DFT results

## monoclinic ZrO2 (space group #14), Cl-Mg pair (Cl_{O}–Mg_{Zr}), charge -2, spin 1/2, on the O site with 3 Zr at a mean 2.09 Å, about C1 symmetry, nucleus: Zr with 6 O at 2.12 to 2.29 Å and 1 Cl at 2.48 Å, with the most spin
PBEsol on HSE06 geometries results
Voronoi spin population of the atom: 0.271 electrons

## the reaction Ru(C2H5)Cl3* + H* → RuCl3* + C2H6* on Al/Ru-terminated RuAl(110)
RPBE//rev-vdW-DF2 results
remark: this method puts whole depositions too far uphill
ΔE_r (each adsorbed species calculated separately): 0.38 eV